## TiNbRu$_2$ intermetallic (P4/mmm, No. 123), (110) facet, slab thickness = 4.3 Å
PBEsol results
specific surface energy: 2.43 J/m2

## Pd2Au4In3 (C2/c), (001) surface, 10.2 Å film
HSE06 results
remark: doubtful: it includes the strain energy of another functional's geometry
specific surface energy: 0.81 J/m2

## BaCa3Pd (I4mm), (100) surface, 11.4 Å film
SCAN+rVV10 results
remark: doubtful: it includes the strain energy of another functional's geometry
specific surface energy: 0.53 J/m2

## NiAu2In (I4/mmm), (100) surface, 6.1 Å film
HISS results
remark: doubtful: it includes the strain energy of another functional's geometry
specific surface energy: 1.16 J/m2

## V$_2$SnO$_6$ (vanadium tin oxide) (P$\bar{3}$1m, No. 162), (11$\bar{2}$0) facet, slab thickness = 9.7 Å
PBEsol results
specific surface energy: 0.65 J/m2

## HgS (mercury sulfide) (P4$_2$/mnm, No. 136), (110) facet, slab thickness = 12.7 Å
PET-OMAD-S (machine-learned potential) results
specific surface energy: 0.23 J/m2

## SnSe$_3$ (tin selenide) (P2$_1$/m, No. 11), (100) facet, slab thickness = 16.8 Å
rev-vdW-DF2 results
remark: doubtful: it includes the strain energy of another functional's geometry
specific surface energy: 0.30 J/m2

## Sc$_4$Ru$_3$Si (scandium ruthenium silicide) (P4/mmm, No. 123), (110) facet, slab thickness = 11.4 Å
HSE06 results
remark: doubtful: it includes the strain energy of another functional's geometry
specific surface energy: 1.90 J/m2

## BiInS$_3$ (bismuth indium sulfide) (Pnma, No. 62), (001) facet, slab thickness = 13.0 Å
r2SCAN results
specific surface energy: 0.13 J/m2

## Au$_3$Ag$_3$Al$_2$ intermetallic (P$\bar{6}$2m, No. 189), (10$\bar{1}$0) facet, slab thickness = 12.5 Å
EAM (force field) results
specific surface energy: 1.00 J/m2

## Ba$_3$Sn$_2$ intermetallic (P4$_3$2$_1$2, No. 96), (100) facet, slab thickness = 13.1 Å
PBEsol+D3(BJ) results
remark: doubtful: it includes the strain energy of another functional's geometry
specific surface energy: 0.82 J/m2

## ZrIrSi (Pnma), (100) surface, 13.0 Å film
HISS+SOC results
remark: doubtful: it includes the strain energy of another functional's geometry
specific surface energy: 2.79 J/m2

## Bi$_3$Sb$_2$Te$_2$ (C2/m, No. 12), (110) facet, slab thickness = 8.5 Å
r2SCAN results
specific surface energy: 0.28 J/m2

## Ba2Sn3O8 (C2/m), (110) surface, 17.1 Å film
MACE-MPA-0 (machine-learned potential) results
specific surface energy: 0.76 J/m2

## ZrIrP (Pnma), (100) surface, 13.0 Å film
r2SCAN results
specific surface energy: 2.48 J/m2

## theta-CuGa$_2$, (001) facet, slab thickness = 11.5 Å
HSE06 results
remark: doubtful: it includes the strain energy of another functional's geometry
specific surface energy: 1.01 J/m2

## Au2GaSn2 (Cmc21), (010) surface, 13.0 Å film
HSE06 results
remark: doubtful: it includes the strain energy of another functional's geometry
specific surface energy: 0.59 J/m2

## Rh$_2$B (rhodium boride) (Pnnm, No. 58), (001) facet, slab thickness = 4.7 Å
PBEsol results
specific surface energy: 2.91 J/m2

## Nb4VC5 (C2/m), (110) surface, 11.8 Å film
HSE06 results
remark: doubtful: it includes the strain energy of another functional's geometry
specific surface energy: 3.16 J/m2

## PtPdZn$_4$ intermetallic (C2/m, No. 12), (100) facet, slab thickness = 4.1 Å
PET-OMat-S (machine-learned potential) results
specific surface energy: 0.88 J/m2

## Mn$_4$AuC$_2$As (P$\bar{6}$m2, No. 187), (11$\bar{2}$0) facet, slab thickness = 4.4 Å
r2SCAN+rVV10 results
remark: doubtful: it includes the strain energy of another functional's geometry
specific surface energy: 1.82 J/m2

## CsAlH2 (Cmcm), (100) surface, 11.9 Å film
HSE06 results
specific surface energy: 0.30 J/m2

## Mn$_5$FeCo$_6$ intermetallic (Cmmm, No. 65), (010) facet, slab thickness = 11.9 Å
MEAM (force field) results
specific surface energy: 1.63 J/m2

## MnFe$_7$ intermetallic (Cmmm, No. 65), (100) facet, slab thickness = 5.6 Å
PBEsol results
specific surface energy: 3.06 J/m2

## CsAsF$_4$ (C2, No. 5), (100) facet, slab thickness = 15.2 Å
r2SCAN+SOC results
remark: doubtful: it includes the strain energy of another functional's geometry
specific surface energy: 0.09 J/m2

## CaLaPd$_4$Ge$_2$ (calcium lanthanum palladium germanide) (P$\bar{6}$m2, No. 187), (11$\bar{2}$0) facet, slab thickness = 10.9 Å
r2SCAN results
specific surface energy: 1.12 J/m2

## VIr$_8$ intermetallic (I4/mmm, No. 139), (110) facet, slab thickness = 11.4 Å
optB88-vdW results
remark: doubtful: it includes the strain energy of another functional's geometry
specific surface energy: 3.06 J/m2

## CoCu$_3$ intermetallic (P$\bar{6}$m2, No. 187), (11$\bar{2}$0) facet, slab thickness = 3.7 Å
HSE06 results
remark: doubtful: it includes the strain energy of another functional's geometry
specific surface energy: 1.55 J/m2

## MgAg$_5$Ga$_6$ intermetallic (C2/m, No. 12), (010) facet, slab thickness = 8.8 Å
r2SCAN+D3(BJ)-ATM results
specific surface energy: 0.89 J/m2

## SrCuCrAs$_2$ (strontium copper chromium arsenide) (I$\bar{4}$m2, No. 119), (100) facet, slab thickness = 4.0 Å
PBEsol results
specific surface energy: 0.87 J/m2

## ordered Cd$_{0.6}$Zn$_{0.4}$S$_{0.6}$Te$_{0.4}$ (Cm, No. 8), (010) facet, slab thickness = 8.3 Å
AM05 results
remark: doubtful: it includes the strain energy of another functional's geometry
specific surface energy: 0.30 J/m2

## TaWMo$_2$ intermetallic (P4/mmm, No. 123), (110) facet, slab thickness = 9.0 Å
LDA results
remark: doubtful: it includes the strain energy of another functional's geometry
specific surface energy: 3.43 J/m2